Computed values

P4/mmm MnAl(001) on F-43m ZnS(100), fit 2
functional: r2SCAN+rVV10
shortest distance across: 2.33 Å

ZrO2(210) (polar orthorhombic hafnia type)/Cr(110) interface
functional: r2SCAN+rVV10
remark: this method failed a lab check: a work of adhesion's change between two substrates
work of separation: 1.58 J/m²
work of adhesion (at most twice the metal's surface energy): 1.58 J/m²
contact angle: 120 degrees